* Ce<sub>2</sub>Ir<sub>3</sub>Ge<sub>5</sub> [Ibam]: r2SCAN meta-GGA states at the Fermi level per eV per atom of its element (Ce 5d) 0.43, states at the Fermi level per eV per atom of its element (Ce 4f) 1.30, states at the Fermi level per eV per atom of its element (Ir 5d) 0.33, states at the Fermi level per eV per atom of its element (Ge 4s) 0.021, states at the Fermi level per eV per atom of its element (Ge 4p) 0.22